DFT results

BaPbHgO2Br2 in Cm, neutral O vacancy (4-fold site), 28-atom cell, from the pure elements by DFT (r2SCAN) -> formation energy 2.6 eV
Ir3Zn(100) surface in Imm2, 8.2 Å slab by MGGAC -> workfunction 4.8 eV
GaCl (gallium monochloride) in C2/m, ultrathin sheet, number of layers: 3 by MS0 -> computed energy gap 1.0 eV
Cd2MnSbO6 in C2/m, Hg substituting for Cd, 1 in 8 by hybrid DFT (HSE06) (remark: not the ground state) -> computed largest energy gap near the Fermi level 2.722 eV, computed ε(lowest unoccupied) − ε(highest occupied) 2.722 eV, total spin magnetic moment of the cell 16 μB, largest atomic spin magnetic moment 3.515 μB
ordered Mg0.2Hg0.6Zn0.2Te(11-20) surface in R3m, 6.8 Å slab by hybrid DFT (HSE06) -> surface energy γ 0.2 J/m2
ordered Hf1.5Zr0.5SnS2Se4 in Cm by rev-vdW-DF2 -> formation energy referenced to the P3m1 phases of Hf2SnS2Se4 and Zr2SnS2Se4 0.972 meV per atom
BeCdSe2(100) surface in Pmn2_1, 5.8 Å slab by HISS (remark: doubtful: it includes the strain energy of another functional's geometry) -> surface energy γ 0.4 J/m2
AlCuIrPt in F-43m, neutral vacancy on the Ir sublattice, 32-atom host supercell by DFT-PBEsol -> near-Fermi-level density of states (DOS, window half-width ≈ 0.4 eV) 0.425 states/eV per atom